First-principles data

| formula | case | functional | remark | portion of the band attributable to the stated motion [%] |
|---|---|---|---|---|
| amorphous SiO2 with 4.1 OH/nm² | band of the antisymmetric deformation of CH3 bonded to C (mixed with the scissor of CH2 bonded to C and N; 5 modes per cell) at the reacting site after the step O-H* + SiMe3(NEt2) → O-SiMe2(NEt2)* + CH4, 1.5 nm² cell | r2SCAN+rVV10 | one small patch, and a learned potential made the glass; the product may have lower forms | 66 |